Simulation summary

When the yttrium indium oxide Y3InO6 [Ia-3] is calculated with r2SCAN meta-GGA, the density is 5.47 g/cm³, the energy above competing phases is 30 meV/atom and the cohesive energy is 6.52 eV/atom.
When Hg2S3SeSr2 [Pm] is calculated with HSE06 hybrid DFT, the calculated least direct gap is 3.47 eV, the density is 4.40 g/cm³ and the energy above competing phases is 59 meV/atom.
When intermetallic BaGaSn [P63/mmc] is calculated with DFT (PBEsol), the energy of formation is -0.57 eV/atom.
When ClMoNO [P21/m] is calculated with HSE06 hybrid DFT, the calculated band gap is 2.06 eV.